1. stannite-type copper zinc germanium selenide: DFT (r2SCAN) elongation of the equilibrium crystal habit 1, Wulff shape flatness 1.208, weighted surface energy γ̄ (Wulff shape) 0.45 J m-2, formation energy at a particle size of 5 nm -0.357 eV atom⁻¹, degree of sphericity of the equilibrium crystal habit 0.96
2. Ni7Pt (space group Fm-3m, cubic): DFT (r2SCAN) elongation of the equilibrium crystal habit 1, Wulff shape flatness 1, weighted surface energy γ̄ (Wulff shape) 2.124 J m-2, formation energy at a particle size of 5 nm 0.157 eV atom⁻¹, degree of sphericity of the equilibrium crystal habit 0.93
3. tetragonal TaRu: DFT (r2SCAN) elongation of the equilibrium crystal habit 1, Wulff shape flatness 1.07, weighted surface energy γ̄ (Wulff shape) 2.27 J m-2, formation energy at a particle size of 5 nm -0.065 eV atom⁻¹, degree of sphericity of the equilibrium crystal habit 0.93
4. Mg2CdO3 (space group P-3m1, trigonal): DFT (r2SCAN) elongation of the equilibrium crystal habit 1.02, Wulff shape flatness 1, Wulff area ratio A_{hkl}/A_total for the dominant form 100 %, weighted surface energy γ̄ (Wulff shape) 0.89 J m-2, formation energy at a particle size of 5 nm -2.277 eV atom⁻¹, degree of sphericity of the equilibrium crystal habit 0.806